Simulation summary

We ran HSE06 on the (100) facet of ScSeS (P2_1) (film thickness 3.7 Å) (remark: doubtful: the cell's symmetry or starting geometry may have kept it from a lower structure) and found that its electron work function is 4.60 eV.

When the (010) facet of Ca6O5F (C2/m) (film thickness 5.1 Å) is calculated with HISS, the electron work function is 2.41 eV.

We ran PBEsol on a (11-20)-oriented slab of YHf2N3 (≈10-Å-thick layer with the outermost Y substituted by Er, indices in the ordered crystal's lattice basis) and found that its electron work function is 3.10 eV.

We ran r2SCAN on the (010) facet of Ta4NbGe3 (I4/mcm) (film thickness 10.1 Å) and found that its electron work function is 4.51 eV.